[HSE06 on r2SCAN+rVV10 geometries] free-standing (001) slab of monoclinic (P21/c) Hf0.5Zr0.5O2 with 6 cation layers, 1 H2O adsorbed on each side of the slab per 27 Å² cell, alternating Hf and Zr cation planes (remark: the same calculation in r2SCAN+rVV10 missed its lab check): specific surface energy (mean of both faces, relative to the crystal and free H2O at 0 K) = 0.43 J m⁻², [E(slab + n H2O) − E(bare slab) − n E(H2O)]/n = -1.849 eV
[scalar-relativistic ωB97M-V] Li–Ta pair (neutral atoms, isolated), lowest potential curve found, separated-atom asymptote set to zero (remark: not checked against measurements; lacks spin-orbit coupling, which matters here): pair potential V(r) at r = 0.7 Å = 121.8 eV, pair potential V(r) at r = 0.8 Å = 75.60 eV, pair potential V(r) at r = 0.9 Å = 47.51 eV, pair potential V(r) at r = 1 Å = 29.97 eV, pair potential V(r) at r = 1.1 Å = 19.03 eV, pair potential V(r) at r = 1.2 Å = 12.26 eV